{"compound": "Li2RhIn", "space_group": "No. 216", "system": "keeping the Li2AgIn lattice", "method": "GGA-PBEsol", "electron-phonon coupling strength λ": 0.275, "electron mean free path λ (300 K) [nm]": 12.14}
{"compound": "Cu7Si", "space_group": "Fm-3m", "method": "r²SCAN", "electron-phonon coupling strength λ": 0.204, "electron mean free path λ (300 K) [nm]": 19.63}
{"compound": "Ta3Mo5", "space_group": "No. 229", "method": "r²SCAN", "electron-phonon coupling strength λ": 0.237, "electron mean free path λ (300 K) [nm]": 18.82}
{"compound": "CuAl5", "space_group": "No. 47", "method": "r²SCAN", "electron-phonon coupling strength λ": 0.427, "electron mean free path λ (300 K) [nm]": 16.12}
{"compound": "NbW", "space_group": "No. 227", "method": "GGA-PBEsol", "electron-phonon coupling strength λ": 0.269, "electron mean free path λ (300 K) [nm]": 15.26}
{"compound": "L21 YAg2In", "method": "GGA-PBEsol", "electron-phonon coupling strength λ": 0.400, "electron mean free path λ (300 K) [nm]": 8.064}
{"compound": "PtAu2", "space_group": "Cmcm", "method": "r²SCAN", "electron-phonon coupling strength λ": 0.157, "electron mean free path λ (300 K) [nm]": 31.30}
{"compound": "InAuSn", "space_group": "F-43m", "system": "on the lattice of InNiSn", "method": "GGA-PBEsol", "electron-phonon coupling strength λ": 0.350, "electron mean free path λ (300 K) [nm]": 15.22}
{"compound": "Ag3Al", "space_group": "No. 221", "system": "keeping the Ag3In lattice", "method": "r²SCAN", "electron-phonon coupling strength λ": 0.633, "electron mean free path λ (300 K) [nm]": 9.050}
{"compound": "TaW2", "space_group": "Fd-3m", "method": "GGA-PBEsol", "electron-phonon coupling strength λ": 1.009, "electron mean free path λ (300 K) [nm]": 2.143}
{"compound": "CuAl2", "space_group": "No. 10", "method": "r²SCAN", "electron-phonon coupling strength λ": 0.340, "electron mean free path λ (300 K) [nm]": 15.84}
{"compound": "RuNiGaMg", "space_group": "No. 47", "method": "r²SCAN", "electron-phonon coupling strength λ": 0.217, "electron mean free path λ (300 K) [nm]": 15.35}